Task: estimate the LDA result for orthorhombic LaNiGa2(100) surface [Cmmm, no. 65] (10.7 Å slab).
Answer: electronic DOS in a window of about ±0.2 eV centered on the Fermi energy 0.909 states/eV per atom

Q: What does LDA give for the (001) surface of MgAl [Fd-3m] (8.5 Å film) (remark: doubtful: the k-mesh, or the interpolation on it, may be too coarse)?
A: The E_vac − EF is 4.14 eV.

Task: estimate the GW (G₀W₀@PBEsol) result for tetragonal SrMgSe2 [P4/mmm, no. 123].
Answer: theoretical band gap 1.83 eV

Task: estimate the GGA-PBEsol result for tetragonal RbAu4In2(101) surface [I4/mcm, no. 140] (9.1 Å slab).
Answer: electronic DOS in a window of about ±0.2 eV centered on the Fermi energy 0.368 states/eV per atom

Task: estimate the MACE-MPA-0+D3(BJ) (machine-learned potential) result for monoclinic ordered W0.5Mo0.5Se1.5Te0.5 [C2/m, no. 12].
Answer: atomic volume 21.6 Å³ per atom

Q: What does GGA-PBE give for orthorhombic ordered Zr0.5Ti0.5C [Pmmn, no. 59]?
A: The cell parameter a is 3.204 Å, the b is 4.557 Å, the unit-cell parameter c is 6.399 Å, the density is 5.799 g cm⁻³, the average nearest-neighbour interatomic distance is 2.222 Å and the shortest interatomic contact is 2.191 Å.

Q: What does GGA-PBEsol give for an O-for-N substitution (site 2 of 3) in monoclinic Hf3CN2 [P2/m, no. 10] (1 of 8 replaced)?
A: The electronic DOS in a window of about ±0.4 eV centered on the Fermi energy is 0.266 states/eV per atom.

Q: What does rev-vdW-DF2 give for a neutral Se-on-Te antisite in Ga4TeSe3 [P3m1] (32-atom cell)?
A: The theoretical widest band gap in the vicinity of the Fermi level is 0.342 eV and the theoretical HOMO-LUMO gap is 0.342 eV.

Task: estimate the HSE06@PBE result for a 2D form of tetragonal zinc iodide [P4_2/nmc, no. 137] (thickness of 3 layers).
Answer: E_vac − E_CBM 3.09 eV

Q: What does HSE give for monoclinic Li2N2S3O3 [C2, no. 5]?
A: The theoretical band gap is 1.23 eV.

Q: What does GGA-PBEsol give for tetragonal PtNiGeSi(110) surface [P4mm, no. 99] (9.4 Å slab)?
A: The average nearest-neighbour interatomic distance is 2.401 Å, the separation of the film's two opposite outermost atomic planes is 7.297 Å and the shortest interatomic contact is 2.332 Å.

Task: estimate the GGA-PBE result for 4H-zinc sulfide [P6_3mc, no. 186].
Answer: cell parameter a 3.848 Å and unit-cell parameter c 12.60 Å
Experimentally, it has a = 3.82, c = 12.48 Å (4H).

Task: estimate the RPBE result for orthorhombic Zn3Sn [Pmmn, no. 59].
Answer: electronic DOS in a window of about ±0.4 eV centered on the Fermi energy 0.358 states/eV per atom

Q: What does PBE+D3(BJ) give for trigonal ordered In0.5Ga0.5S0.25Se0.75 [P3m1, no. 156]?
A: The elastic constant C13 is 11.23 GPa, the elastic constant C33 is 37.93 GPa and the elastic constant C44 is 8.49 GPa.

Task: estimate the r²SCAN result for the (11-20) surface of SrCdSnH2 [P3m1] (7.1 Å film).
Answer: E_vac − E_CBM 3.55 eV

Q: What does LAK give for a neutral H interstitial in orthorhombic OsB2 [Pmmn] (24-atom cell)?
A: The electronic DOS in a window of about ±0.4 eV centered on the Fermi energy is 0.203 states/eV per atom.

Task: estimate the GGA-PBEsol result for the (11-20) surface of ferroelectric LiTaO3 [R3c] (7.7 Å film).
Answer: theoretical minimum direct band gap 3.136 eV
In the lab, bulk LiTaO3 (R3c) shows a smallest direct gap of 4.9 eV (298 K).

Q: What does GGA-PBE give for a slab cut parallel to the (001) plane of scandium nitride (~11 Å thick)?
A: The cell parameter a is 3.189 Å, the average nearest-neighbour interatomic distance is 2.204 Å and the out-of-plane distance between the outermost atoms is 8.919 Å.

Task: estimate the GGA-PBEsol result for the (0001) surface of Li3Bi [P63/mmc] (4.2 Å film).
Answer: E_vac − E_CBM 2.06 eV

Q: What does GGA-PBE give for NiAl [R-3m] (under +1.6% of biaxial strain in the (0001) plane ({111} on the underlying cubic axes))?
A: The electronic DOS in a window of about ±0.4 eV centered on the Fermi energy is 0.501 states/eV per atom.

Task: estimate the vdW-DF2 result for C40 tantalum disilicide(0001) surface (13.1 Å slab) (remark: doubtful: it includes the strain energy of another functional's geometry).
Answer: surface energy 1.87 J m⁻²

Q: What does r²SCAN give for a neutral Ge-site vacancy (site 2 of 2) in tetragonal ordered Ge2.5Si0.5N4 [I-4, no. 82] (simulation box of 28 atoms)?
A: The net spin magnetic moment per cell is 4 μ_B and the largest local spin magnetic moment μ_spin is 0.296 μ_B.

Q: What does HSEsol give for rhombohedral ordered Hg0.5Zn0.5Te(11-20) surface [R3m, no. 160] (6.7 Å slab)?
A: The E_vac − E_VBM is 5.57 eV.

Q: What does SevenNet-0 (machine-learned potential) give for orthorhombic ordered Cd0.5Hg0.5Te(110) surface [Pmc2_1, no. 26] (8.0 Å slab)?
A: The surface energy is 0.10 J m⁻².

Q: What does revTPSS give for ZrWC [P3m1]?
A: The electronic DOS in a window of about ±0.4 eV centered on the Fermi energy is 0.559 states/eV per atom.

Task: estimate the GGA-PBE result for the (100) surface of WMo3N2 [Imm2] (4.2 Å film).
Answer: average nearest-neighbour interatomic distance 2.098 Å, separation of the film's two opposite outermost atomic planes 2.533 Å and shortest interatomic contact 2.066 Å

Q: What does GGA-PBEsol give for the (010) surface of SrHfRu4Si4 [C2/m] (8.3 Å film)?
A: The electronic DOS in a window of about ±0.2 eV centered on the Fermi energy is 0.730 states/eV per atom.

Task: estimate the GGA-PBEsol result for C15 TaV2 [Fd-3m, no. 227] (remark: doubtful).
Answer: electronic DOS in a window of about ±0.4 eV centered on the Fermi energy 1.004 states/eV per atom

Q: What does GGA-PBE give for monoclinic Mg2CdZn3O6 [Cm, no. 8]?
A: The E_form is -1.76 eV/atom.

Q: What does rev-vdW-DF2 give for triclinic ordered Hf0.5Ti0.5Cl4 [P-1, no. 2] (remark: doubtful)?
A: The directionally averaged hole effective mass (harmonic mean) is 1.829 m0.

Task: estimate the SevenNet-l3i5+D3(BJ) (machine-learned potential) result for Al substituting for Zn (next to 4 S) in CdZnSSe [R3m] (1 in 8).
Answer: ΔE_sub -0.41 eV

Task: estimate the r²SCAN result for an As-for-Se substitution in trigonal Mg6S5Se [P3m1, no. 156] (1 of 4 replaced) (remark: doubtful: the moment doesn't fit the electron count, so bands are partly filled on this k-mesh).
Answer: net spin magnetic moment per cell 0.778 μ_B and largest local spin magnetic moment μ_spin 0.264 μ_B